Simulation summary

otherwise H-passivated Si(001)-2×1 surface with non-rebonded SB steps, reaction C2H2(g) → C2H2* (addition to dangling bonds; one C atom bonds to each site) at two neighbouring atoms of a step's edge (bare Si and bare Si), 4.73 nm² surface cell; r2SCAN+rVV10; change in activation energy on including ZPE, with the adsorbed state as the initial state -0.03 eV; zero-point correction to E_TS, with the separated reactants as the zero of energy 0.01 eV; zero-point vibrational contribution to the energy of reaction, with the separated reactants as the zero of energy and the product as the final state 0.14 eV